r2SCAN+rVV10 predicts that ScNi2Zn in P4/mmm has a DOS within ~0.2 eV of EF of 0.423 states/eV per atom and an average vF of 4.667 10⁵ m/s. PBEsol gives rhombohedral Pd₃Pt₅ in No. 166 a DOS within ~0.2 eV of EF of 1.924 states/eV per atom.